DFT results

formula & case & method & remark & transition-state energy relative to the separated reactants [eV] & surface reaction barrier starting from the adsorbed state [eV] \\
\hline
amorphous HfO2 surface with an OH density of 6.7 nm⁻² & reaction O-H* + ZrCp(NMe2)3 → O-Zr(C5H5)(NMe2)2* + HNMe2 (ZrCp(NMe2)3 = (cyclopentadienyl)tris(dimethylamido)zirconium) at a full inhibitor layer of butanethiol (bound by BuSH + OH* → C4H9S* + H2O; 3.3 per nm²), less one molecule per cell,, cell footprint 1.19 nm² & rev-vdW-DF2//r2SCAN+rVV10 & not checked against measurements; an unconfirmed saddle; one patch of a glass that a learned potential made & -0.43 & 0.48 \\